Crystal; Theory; Remark; Specific resistance [fΩ m²]; Mean electron reflection probability [%]; Landauer conductance per area [×10¹⁵ S/m²]
the Σ15 (5-12)[11-2] symmetric tilt grain boundary in L12 Al3Sc; LAK + Landauer transport; the same calculation in r2SCAN missed its lab check on pure metals' clean boundaries; 1.51; 46.4; 0.3076